First-principles data

crystal; space group; case; functional; remark; result
amorphous InGaZnO4 cooled from the melt at 3 K/ps; -; "Ga atom (neighbours O at 1.82, 1.83 and 1.89 Å; H at 1.63 Å; nearest metal Ga at 3.11 Å; 1.63 Å from the defect) at an O vacancy holding one H (charge +1; as H on metal; the missing O was bonded to 1 Ga and 3 Zn; nearest metals Ga at 1.8 Å, Zn at 1.9 Å, Zn at 2.9 Å, Zn at 3.1 Å and Ga at 3.3 Å)"; r2SCAN ΔSCF; "not checked against measurements; a learned potential made the glass; includes a lasting rearrangement of the glass; without the cell's charged background, about 0.2 eV higher per unit of positive charge"; core-electron binding energy shift ΔCEBE of Ga 2p from the Ga mean in the defect-free film -0.05 eV
amorphous Al2O3 on amorphous InGaZnO4; -; "Ga atom (bonded to 3 O at 1.78 to 1.95 Å and 1 N at 1.93 Å; bonded to the added N; 4.1 Å into the amorphous InGaZnO4 from the interface) at an O vacancy with added N (charge +2; spin moment 1 μB; 2.6 Å into the amorphous InGaZnO4 from the interface) in a stack"; HSE06 ΔSCF; "atoms' shifts narrowly missed their lab check; one small model of the interface; the mean of any spin-split line; includes a wider rearrangement of the stack; atoms move off their sites"; gallium 2p binding energy minus its average over the interior of the amorphous InGaZnO4 lacking the defect 0.30 eV
a-In–Ga–Zn–O with cation ratio In:Ga:Zn = 1:2:1; -; "Ga atom (with a share of the trapped electrons; neighbours O at 1.88, 1.92 and 2.06 Å; nearest metal Ga at 2.61 Å; 1.63 Å from the defect) at an O vacancy (charge 0; the missing O was bonded to 3 Ga; nearest metals Ga at 1.6 Å, Ga at 1.8 Å, Ga at 2.4 Å, Zn at 2.7 Å and Ga at 3.5 Å)"; HSE06 ΔSCF on r2SCAN geometries; "not checked against measurements; a learned potential made the glass"; core-electron binding energy shift ΔCEBE of Ga 2p from the Ga mean in the defect-free film -0.05 eV
diamond cubic Si; Fd-3m; Ga on Si's site next to a vacancy of Si, charge +1, atom: Ga with 3 Si at 2.37 Å, part of the defect; PBEsol ΔSCF on r2SCAN geometries; "such values missed their lab check, which had only other elements; one k-point can split like atoms by about 0.3 eV"; Ga 2p binding energy minus that of gallium substituting for silicon in charge state -1 1.22 eV
a-In–Ga–Zn–O with cation ratio In:Ga:Zn = 2:1:1; -; "Ga atom (neighbours O at 1.83, 1.87 and 1.92 Å; H at 1.60 Å; nearest metal In at 2.97 Å; 1.6 Å from the defect) at an O vacancy holding one H (charge +1; as H on metal; the missing O was bonded to 1 In, 1 Ga and 1 Zn; nearest metals Ga at 1.8 Å, In at 2.3 Å, Zn at 2.6 Å, Ga at 3.3 Å and Zn at 3.5 Å)"; HSE06 ΔSCF on r2SCAN geometries; "not checked against measurements; a learned potential made the glass; without the cell's charged background, about 0.2 eV higher per unit of positive charge"; core-electron binding energy shift ΔCEBE of Ga 2p from the Ga mean in the defect-free film 0.36 eV
a-In–Ga–Zn–O with cation ratio In:Ga:Zn = 1:4:1; -; "Ga atom (with a share of the trapped electrons; neighbours O at 1.96, 1.96 and 1.96 Å; nearest metal In at 2.67 Å; 1.53 Å from the defect) at an O vacancy holding one H (charge -1; as H on metal; the missing O was bonded to 1 In and 2 Ga; nearest metals Ga at 1.5 Å, In at 1.6 Å, Ga at 2.3 Å, Ga at 3.3 Å and Zn at 3.6 Å)"; LAK ΔSCF on r2SCAN geometries; "not checked against measurements; a learned potential made the glass; metals trap two of the electrons, and in HSE06 such forms are almost never as stable as charge +1; without the cell's charged background, about 0.2 eV higher per unit of positive charge"; core-electron binding energy shift ΔCEBE of Ga 2p from the Ga mean in the defect-free film 0.18 eV
amorphous indium gallium oxide with an atomic In:Ga ratio of 1:5; -; "Ga atom (with a share of the trapped electrons; neighbours O at 1.98, 2.04, 2.04 and 2.05 Å; nearest metal Ga at 2.56 Å; 1.64 Å from the defect) at an O vacancy (charge 0; the missing O was bonded to 3 Ga; nearest metals Ga at 1.5 Å, Ga at 1.6 Å, Ga at 2.3 Å, In at 3.1 Å and Ga at 3.4 Å)"; LAK ΔSCF on r2SCAN geometries; "not checked against measurements; a learned potential made the glass"; core-electron binding energy shift ΔCEBE of Ga 2p from the Ga mean in the defect-free film -0.03 eV
a-In–Ga–Zn–O with cation ratio In:Ga:Zn = 1:3:2; -; "Ga atom (neighbours O at 1.80, 1.84, 1.86 and 1.89 Å; nearest metal Ga at 2.84 Å), defect-free, melt-quenched sample 3"; HSE06 ΔSCF on r2SCAN geometries; "not checked against measurements; a learned potential made the glass"; core-electron binding energy shift ΔCEBE of Ga 2p from the Ga mean in the defect-free film 0.12 eV
SiO2 on the polar planes of GaN; -; "Ga atom (bonded to 1 H at 1.82 Å and 4 N at 1.97 to 2.02 Å; bonded to the added H; 5.8 Å into the GaN from the interface at the Ga face (0001) of GaN) at interstitial H (charge -1; 5.2 Å into the GaN from the interface at the Ga face (0001) of GaN) in a stack"; r2SCAN ΔSCF on HSE06 geometries; "atoms' shifts narrowly missed their lab check; one small model of the interface"; ΔBE (Ga 2p, same atom, with defect minus without) -0.70 eV
amorphous In-Ga-Zn oxide (In:Ga:Zn = 4:1:1); -; "Ga atom (neighbours O at 1.88, 1.90, 1.92 and 1.96 Å; H at 1.79 Å; nearest metal In at 3.11 Å; 1.79 Å from the defect) at an O vacancy holding one H (charge +1; as H on metal; the missing O was bonded to 2 In, 1 Ga and 1 Zn; nearest metals Ga at 2.0 Å, Zn at 2.2 Å, In at 2.4 Å, In at 2.6 Å and In at 2.8 Å)"; HSE06 ΔSCF on r2SCAN geometries; "not checked against measurements; a learned potential made the glass; without the cell's charged background, about 0.2 eV higher per unit of positive charge"; core-electron binding energy shift ΔCEBE of Ga 2p from the Ga mean in the defect-free film -0.01 eV
a-In–Ga–Zn–O with cation ratio In:Ga:Zn = 3:2:1; -; "Ga atom (neighbours O at 1.85, 1.87, 1.89 and 1.90 Å; nearest metal In at 3.01 Å), defect-free, melt-quenched sample 2"; HSE06 ΔSCF on r2SCAN geometries; "not checked against measurements; a learned potential made the glass"; core-electron binding energy shift ΔCEBE of Ga 2p from the Ga mean in the defect-free film 0.78 eV
amorphous indium gallium oxide with an atomic In:Ga ratio of 1:1; -; "Ga atom (with a share of the trapped electrons; neighbours O at 1.86, 1.90, 2.01 and 2.18 Å; nearest metal In at 2.65 Å; 1.58 Å from the defect) at an O vacancy (charge 0; the missing O was bonded to 1 In and 3 Ga; nearest metals In at 1.5 Å, Ga at 1.6 Å, Ga at 2.7 Å, Ga at 2.7 Å and Ga at 3.1 Å)"; LAK ΔSCF on r2SCAN geometries; "not checked against measurements; a learned potential made the glass; includes a lasting rearrangement of the glass"; core-electron binding energy shift ΔCEBE of Ga 2p from the Ga mean in the defect-free film -0.37 eV
a-In–Ga–Zn–O with cation ratio In:Ga:Zn = 2:2:1; -; "Ga atom (with a share of the trapped electrons; neighbours O at 1.87, 1.89 and 1.94 Å; nearest metal In at 2.65 Å; 4.68 Å from the defect) at interstitial H (charge -1; as a hydroxyl; nearest metals Ga at 2.3 Å, In at 2.5 Å, In at 2.7 Å, In at 2.9 Å and Zn at 3.2 Å)"; r2SCAN ΔSCF; "not checked against measurements; a learned potential made the glass; metals trap two of the electrons, and in HSE06 such forms are almost never as stable as charge +1; without the cell's charged background, about 0.2 eV higher per unit of positive charge"; core-electron binding energy shift ΔCEBE of Ga 2p from the Ga mean in the defect-free film -0.41 eV
amorphous gallium zinc oxide with an atomic Ga:Zn ratio of 2:1; -; "Ga atom (neighbours O at 1.81, 1.84 and 1.92 Å; H at 1.57 Å; nearest metal Zn at 2.94 Å; 1.57 Å from the defect) at an O vacancy holding one H (charge -1; as H on metal; the missing O was bonded to 2 Ga and 1 Zn; nearest metals Ga at 1.4 Å, Zn at 1.5 Å, Ga at 2.1 Å, Zn at 3.1 Å and Ga at 3.3 Å)"; HSE06 ΔSCF on r2SCAN geometries; "not checked against measurements; a learned potential made the glass; metals trap two of the electrons, and in HSE06 such forms are almost never as stable as charge +1; without the cell's charged background, about 0.2 eV higher per unit of positive charge"; core-electron binding energy shift ΔCEBE of Ga 2p from the Ga mean in the defect-free film -0.68 eV
β-gallium(III) oxide; -; native Ga interstitial (Ga(i)), charge +1, atom: Ga with 4 O at 1.79 to 1.93 Å, 2.7 Å from the defect; PBEsol ΔSCF on r2SCAN geometries; such values missed their lab check, which had only other elements; "gallium 2p core-electron binding energy minus its value at the same site in the defect-free lattice 0.50 eV; Ga 2p core-level shift with respect to the site-averaged pristine bulk value 0.57 eV"
amorphous Ga-Zn oxide (Ga:Zn = 1:2); -; "Ga atom (neighbours O at 1.79, 1.83, 1.92 and 1.93 Å; nearest metal Zn at 2.93 Å; 2.41 Å from the defect) at interstitial H (charge +1; as a hydroxyl; nearest metals Ga at 2.4 Å, Zn at 2.5 Å, Zn at 2.6 Å, Ga at 2.8 Å and Zn at 3.1 Å)"; r2SCAN ΔSCF; "not checked against measurements; a learned potential made the glass; without the cell's charged background, about 0.2 eV higher per unit of positive charge"; core-electron binding energy shift ΔCEBE of Ga 2p from the Ga mean in the defect-free film 0.42 eV
a-In–Ga–Zn–O with cation ratio In:Ga:Zn = 1:1:4; -; "Ga atom (neighbours O at 1.85, 1.86, 1.87 and 1.90 Å; nearest metal Zn at 3.07 Å), defect-free, melt-quenched sample 2"; HSE06 ΔSCF on r2SCAN geometries; "not checked against measurements; a learned potential made the glass"; core-electron binding energy shift ΔCEBE of Ga 2p from the Ga mean in the defect-free film -0.09 eV
gallium arsenide (GaAs); -; As-vacancy pair (AsGa–VGa), charge -1, atom: Ga with 4 As at 2.42 to 2.48 Å, 3.9 Å from the defect; PBEsol ΔSCF on r2SCAN geometries; "such values missed their lab check, which had only other elements; one k-point can split like atoms by about 0.3 eV"; ΔE_B(Ga 2p) relative to the perfect crystal -0.46 eV
a-SiO2 on a-InGaZnO4; -; "Ga atom (bonded to 3 O at 1.82 to 1.94 Å and 1 In at 2.59 Å; 1.5 Å from the defect's centre; 2.4 Å into the amorphous InGaZnO4 from the interface) at an O vacancy (charge 0; 1.3 Å into the amorphous InGaZnO4 from the interface) in a stack"; HSE06 ΔSCF; "atoms' shifts narrowly missed their lab check; one small model of the interface; includes a wider rearrangement of the stack"; gallium 2p binding energy minus its average over the interior of the amorphous InGaZnO4 lacking the defect -0.98 eV
a-In–Ga–Zn–O with cation ratio In:Ga:Zn = 2:1:2; -; "Ga atom (neighbours O at 1.85, 1.91, 1.94 and 1.96 Å; H at 1.69 Å; nearest metal Ga at 2.85 Å; 1.69 Å from the defect) at interstitial H (charge -1; as H on metal; nearest metals Ga at 1.7 Å, In at 1.9 Å, In at 3.0 Å, Ga at 3.0 Å and In at 3.2 Å)"; HSE06 ΔSCF on r2SCAN geometries; "not checked against measurements; a learned potential made the glass; usually not the lowest form at this charge; without the cell's charged background, about 0.2 eV higher per unit of positive charge"; core-electron binding energy shift ΔCEBE of Ga 2p from the Ga mean in the defect-free film -0.40 eV
a-In–Ga–Zn–O with cation ratio In:Ga:Zn = 10:1:1; -; "Ga atom (neighbours O at 1.79, 1.85, 1.85 and 1.87 Å; nearest metal In at 3.07 Å), defect-free, melt-quenched sample 2"; r2SCAN ΔSCF; "not checked against measurements; a learned potential made the glass"; core-electron binding energy shift ΔCEBE of Ga 2p from the Ga mean in the defect-free film -0.08 eV
gallium phosphide (GaP); -; native P interstitial (P(i)), charge -1, atom: Ga with 4 P at 2.25 to 2.38 Å, 2.2 Å from the defect; HSE06 ΔSCF on r2SCAN geometries; such values missed their lab check, which had only other elements; ΔE_B(Ga 2p) relative to the perfect crystal -0.66 eV
Al2O3 film on a cation-terminated (001) In0.5Ga0.5As substrate; -; "Ga atom (bonded to 1 O at 1.80 Å and 2 As at 2.42 to 2.50 Å; 0.0 Å from the defect's centre; 0.9 Å into the In0.5Ga0.5As from the interface) at a Ga dangling bond (backed by two As and one O) (charge +1; 0.9 Å into the In0.5Ga0.5As from the interface) in a stack"; HSE06 ΔSCF; "atoms' shifts narrowly missed their lab check; one small model of the interface; the alloy is an ordered stand-in"; ΔBE (Ga 2p, same atom, with defect minus without) 1.24 eV
amorphous SiO2 on β-Ga2O3(-201); -; "Ga atom (bonded to 6 O at 1.94 to 2.10 Å; 7.0 Å into the β-Ga2O3 from the interface) in a stack"; PBEsol ΔSCF on HSE06 geometries; "atoms' shifts narrowly missed their lab check; one small model of the interface"; "ΔBE of Ga 2p (reference: mean line inside β-Ga2O3) -0.09 eV; initial-state part of the Ga 2p shift (relative to the mean line inside the β-Ga2O3) -0.14 eV; final-state (screening) part of the Ga 2p shift (relative to the mean line inside the β-Ga2O3) 0.05 eV"